Computed values

Compound  Space group  Method  Result
monoclinic Na2CrH2F8  C2/m  r²SCAN+U  saturation magnetization 0.17 T
Zr5Ru4Zn  P4/mmm  r²SCAN  distance between the nearest zirconium and ruthenium atoms 2.82 angstrom; distance between the nearest zirconium and zinc atoms 2.87 angstrom